Task: estimate the RPBE ΔSCF on r²SCAN+rVV10 geometries result for a surface Rh atom (bonded to 9 Rh, and to C and S of the adsorbate; 0.2 Å above the adsorbate-free surface's top heavy atom) beside reacted thiophene (rearranged) on adsorbate-free Rh(111) (surface coverage 1.01 nm⁻²) (remark: its lab check passed, but had no case like this; other products may be lower).
Answer: Fermi-referenced Rh 3d5/2 XPS binding energy calibrated to a single measured peak 307.40 eV and XPS chemical shift of Rh 3d5/2 from the substrate component 0.18 eV